CsRbLiRhBr6 (#156), -1.5% (11-20) biaxial strain / B3PW91 / calculated band gap E_g 3.22 eV
Cd2Hg2ZnS5 (#160) / r2SCAN+D4 / formation energy per atom -0.63 eV atom⁻¹
CuSiP2 (I-42d) / PBEsol (remark: without LO-TO splitting) / maximum zone-center phonon frequency (no LO-TO splitting) 459 cm⁻¹
LaPt3Cu2 (P6/mmm) / SG4 / volume 16.9 A^3/atom
Hf3S3Se2Te (#146) / rVV10 / single-crystal elastic constant C13 10.43 GPa / single-crystal elastic constant C33 38.59 GPa / single-crystal elastic constant C44 9.47 GPa / Voigt-Reuss-Hill Poisson ratio ν_VRH 0.238
Mg2Sc6C (Fm-3m) / HSE06 / Voigt-Reuss-Hill Poisson ratio ν_VRH 0.230
NaBaLaI6 (P3) / MACE-MPA-0 (machine-learned potential) / formation energy per atom -1.70 eV atom⁻¹
TiAuIn (#216), +3% (001) biaxial strain / PBEsol / volume 20.8 A^3/atom
WRu2Ga (#123) / PBEsol / volume 13.9 A^3/atom
Cs2CaZn2Se3S (#8) / rev-vdW-DF2 / CBM effective mass 0.23 m_e
WRuAg2 (Amm2) / r2SCAN+SOC / density of states within about 0.2 eV of the Fermi energy 0.623 states/eV per atom
Pt4Au (R-3m) / r²SCAN / softest optical mode frequency at q = 0 (negative if unstable) 31.68 cm⁻¹
Rb4I3BrF4 (Amm2), +0.5% uniaxial strain along [001] / PBEsol / static dielectric constant κ 9.5
WCo2 (#227), with the lattice vectors of TaCo2 / MS0 / net magnetic moment μ 1.13 Bohr magnetons per atom
ScGaAl2N4 (#65) / r²SCAN / formation energy per atom -1.21 eV atom⁻¹
YCoSi2 (#63), with the lattice vectors of LaCoSi2 / MS1 / net magnetic moment μ 0.14 Bohr magnetons per atom